According to DD-RSH-CAM, Fe on Ga's site in Ga7AlAs8 (F-43m) (an ordered alloy, on the 24g site with 4 As neighbours at a mean 2.46 Å) has a shortest Fe–As bond length, q = 0 of 2.47 Å, a Fe off-site displacement, q = 0 of 0.02 Å, a shortest Fe–As bond length, q = -1 of 2.49 Å and a Fe off-site displacement, q = -1 of 0.03 Å.